Au<sub>2</sub>BaS<sub>3</sub>SeSi (space group C2, No. 5), C2 ordering, 40% unlike pairs by BEEF-vdW (remark: doubtful: it includes the strain energy of another functional's geometry) → relative energy taking the P1 atomic ordering with 50% unlike-species pairs as zero -0.800 meV per atom
AsIn<sub>3</sub>Te<sub>4</sub>Zn (space group P1, No. 1), P1 ordering, 39% unlike pairs by DFT (r2SCAN) → relative energy taking the P1 atomic ordering with 50% unlike-species pairs as zero 8.112 meV per atom
As<sub>3</sub>Fe<sub>4</sub>PSe<sub>4</sub> (space group P-1, No. 2), P-1 ordering, 40% unlike pairs by DFT-PBEsol → relative energy taking the P1 atomic ordering with 50% unlike-species pairs as zero -1.027 meV per atom
Ga<sub>2</sub>SeTe<sub>3</sub>Zn (space group C2, No. 5) by hybrid DFT (HSE06) → relative energy taking the P1 atomic ordering with 50% unlike-species pairs as zero -1.033 meV per atom
Ni2BrCl3 (space group P-1), P-1 order with 43% unlike pairs by r2SCAN+rVV10 → relative energy taking the P1 atomic ordering with 50% unlike-species pairs as zero 2.147 meV per atom